Simulation summary

Crystal	Space group	System	Theory	Result
orthorhombic Ga$_{2}$AlPAs$_{2}$	Imm2, orthorhombic	-3% biaxial strain in the (010) plane, other dimensions held	GGA-PBEsol	average nearest-neighbor distance ⟨d$_{NN}$⟩ 2.360 Å; shortest center-to-vertex distance in the P coordination polyhedron 2.329 Å; longest P bond length in the first coordination shell 2.346 Å
orthorhombic La$_{2}$Au$_{4}$Zn$_{2}$AlGa	C222, orthorhombic	+3.6% shear strain between [100] and [010]	r²SCAN	average nearest-neighbor distance ⟨d$_{NN}$⟩ 2.719 Å; longest La bond length in the first coordination shell 3.572 Å